Calculated properties

## FeGe2 (P42/mnm), neutral Fe vacancy, 24-atom cell
PBEsol results
mean outward displacement of first-shell atoms from the defect site: -0.117 angstrom
maximum host-atom displacement: 0.129 angstrom